DFT results

r²SCAN gives GeRu2O6 in P-31m a ρ of 6.989 g cm⁻³, a mean nearest-neighbour (NN) spacing of 1.909 Å, an a of 4.784 Å, a lattice parameter c of 4.445 Å and a ⟨d⟩ from the Ge site to its 6 NNs of 1.887 Å.

PET-OMAD-S (machine-learned potential) predicts that Cu4SnGeS6 in Cm has a transverse acoustic velocity v_T in polycrystalline form of 2.371 km s⁻¹ and a Debye temperature derived from elastic moduli of 298.9 K.